RbPd2F5 in Imma by HISS -> average DOS within approximately ±0.4 eV of the Fermi level 0.004 states/eV per atom
Li6S2Se in C2/m, phosphorus incorporated on the sulfur sublattice, 1 out of 8 by PBEsol -> total magnetic moment per cell 0.999 μB, largest local spin magnetic moment μ_spin 0.271 μB
InSc2S4 in I4_1/amd, neutral indium monovacancy, 28-atom supercell, elemental reference states by mBEEF (remark: doubtful: it includes the strain energy of another functional's geometry) -> formation energy E_f -1.09 eV
Nb2FeS6, neutral sulfur monovacancy (site 1 of 3) in a sheet, 27-atom supercell by r²SCAN (remark: doubtful) -> work function Φ 5.42 eV
Pd8In in I4/mmm, (110) surface, 5.9 Å film by r²SCAN -> calculated electronic band gap 0.00 eV
VHoO4 in I4_1/amd, (100)-oriented surface, 3.6 Å thick layer by PBEsol -> magnetic moment per atom 0.67 μB per atom
CdRb4P2 in R-3m by r²SCAN -> calculated widest band gap in the vicinity of the Fermi level 0.959 eV, calculated energy gap between occupied and unoccupied states 0.959 eV
SrRh2Zn in R-3m, (11-20) surface, 10.9 Å film by HSE06 -> average DOS within approximately ±0.2 eV of the Fermi level 0.466 states/eV per atom
GaIn7Se4S4 in P1, neutral indium monovacancy (site 2 of 7), 32-atom supercell by rVV10 -> mean radial displacement of the defect's first coordination shell (positive outward) -0.416 Å, maximum host-atom displacement 1.487 Å
SrGeN2 in I-42d by PET-OMat-S (machine-learned potential) -> mean atomic volume 14.8 Å³/atom
Zr3Ti2Zn, (110) film, about 9 Å thick, with Mn for the outermost Ti by HSE12s -> calculated electronic band gap 0.00 eV
low-temperature orthorhombic NiLa2O4, scandium incorporated on the lanthanum sublattice, with 12.5% scandium by r²SCAN (remark: doubtful: the result may have an error that comes from the set-up or the analysis) -> average nearest-neighbor distance at the 8-coordinate dopant site 2.386 Å